Simulation summary

compound & space group & method & volume [Å³/atom] \\
\hline
Fe$_5$Co$_2$Al & Pmma & r²SCAN & 12 \\